Computed values

ScCd4 intermetallic in I4/m (-3% [001] uniaxial strain) was studied in AM05, where its density of states at the Fermi level equals 0.574 states/eV per atom. RbPbI2Br in Pmmm (external pressure of 2 GPa) was studied in PBE+D3(BJ), where its average electron effective mass equals 0.31 mₑ. the barium titanium tin oxide Ba2TiSnO6 in P4/mmm (-3% biaxial strain in (110), no Poisson relaxation) was studied in LDA, where its calculated Eg^dir equals 1.996 eV. Within SevenNet-l3i5 (machine-learned potential), the scandium indium oxide ScInO3 in R3c is found to have an elastic modulus C44 of 66.21 GPa.